Simulation summary

crystal, system, method, remark, result
single gas-phase pair of neutral Si and As atoms, "lowest state found, V(r)/(Z_1Z_2e²/4πε_0r)", scalar-relativistic r²SCAN, not checked against measurements, Coulomb screening function at an internuclear distance of 1.1 Å 0.00810; Coulomb screening function at an internuclear distance of 1.2 Å 0.00575; Coulomb screening function at an internuclear distance of 1.3 Å 0.00389; Coulomb screening function at an internuclear distance of 1.4 Å 0.00243; Coulomb screening function at an internuclear distance of 1.5 Å 0.00130; Coulomb screening function at an internuclear distance of 1.6 Å 0.000461
single gas-phase pair of neutral Ti and Cu atoms, "lowest state found, V(r)/(Z_1Z_2e²/4πε_0r)", scalar-relativistic r²SCAN, not checked against measurements; r2SCAN's free Ti atom has a configuration that isn't the lowest in CCSD(T), Coulomb screening function at an internuclear distance of 1.4 Å 0.00145; Coulomb screening function at an internuclear distance of 1.5 Å 0.000903; Coulomb screening function at an internuclear distance of 1.6 Å 0.000521; Coulomb screening function at an internuclear distance of 1.8 Å 1.57e-05; Coulomb screening function at an internuclear distance of 2 Å -0.000278
single gas-phase pair of neutral As and Kr atoms, "lowest state found, V(r)/(Z_1Z_2e²/4πε_0r)", scalar-relativistic r²SCAN, not checked against measurements, Coulomb screening function at an internuclear distance of 0.7 Å 0.0246; Coulomb screening function at an internuclear distance of 0.8 Å 0.0167; Coulomb screening function at an internuclear distance of 0.9 Å 0.0119; Coulomb screening function at an internuclear distance of 1 Å 0.00870; Coulomb screening function at an internuclear distance of 1.1 Å 0.00645; Coulomb screening function at an internuclear distance of 1.2 Å 0.00478
single gas-phase pair of neutral Cu and Cd atoms, "lowest state found, V(r)/(Z_1Z_2e²/4πε_0r)", scalar-relativistic r²SCAN, not checked against measurements, Coulomb screening function at an internuclear distance of 2.2 Å -5.55e-05; Coulomb screening function at an internuclear distance of 2.4 Å -9.42e-05
an isolated pair of neutral Ca and Zr atoms, "lowest electronic state found, the interaction energy over the bare nuclei's repulsion", scalar-relativistic r²SCAN, not checked against measurements; r2SCAN's free Zr atom has a configuration that isn't the lowest in CCSD(T), Coulomb screening function at an internuclear distance of 1.6 Å 0.00152; Coulomb screening function at an internuclear distance of 1.8 Å 0.000714; Coulomb screening function at an internuclear distance of 2 Å 0.000294; Coulomb screening function at an internuclear distance of 2.2 Å 5.36e-05; Coulomb screening function at an internuclear distance of 2.4 Å -9.32e-05; Coulomb screening function at an internuclear distance of 2.6 Å -0.000179
single gas-phase pair of neutral Cu and Ag atoms, "lowest state found, V(r)/(Z_1Z_2e²/4πε_0r)", scalar-relativistic r²SCAN, not checked against measurements, Coulomb screening function at an internuclear distance of 2.2 Å -0.000207
an isolated pair of neutral P and In atoms, "lowest electronic state found, the interaction energy over the bare nuclei's repulsion", scalar-relativistic r²SCAN, not checked against measurements, Coulomb screening function at an internuclear distance of 2 Å -7.61e-05; Coulomb screening function at an internuclear distance of 2.2 Å -0.000327
single gas-phase pair of neutral Mo and Hg atoms, "lowest state found, V(r)/(Z_1Z_2e²/4πε_0r)", scalar-relativistic r²SCAN, not checked against measurements, Coulomb screening function at an internuclear distance of 0.4 Å 0.0636; Coulomb screening function at an internuclear distance of 0.45 Å 0.0499; Coulomb screening function at an internuclear distance of 0.5 Å 0.0395; Coulomb screening function at an internuclear distance of 0.6 Å 0.0260; Coulomb screening function at an internuclear distance of 0.7 Å 0.0177; Coulomb screening function at an internuclear distance of 0.8 Å 0.0120